First-principles data

Task: estimate the optB88-vdW//rev-vdW-DF2 result for PF2O(a) → PF2(a) + O(a) on the Ru(0001) facet (remark: not checked against measurements).
Answer: reaction energy (each species adsorbed separately) -0.27 eV

Task: estimate the RPBE//rev-vdW-DF2 result for the elementary step cyclo[CH2CH2CH2CHCHCH]* → 1,3-CHD* + H* over Mo(110) (chd: 1,3-cyclohexadiene) (remark: not checked against measurements).
Answer: reaction energy (each species adsorbed separately) -0.27 eV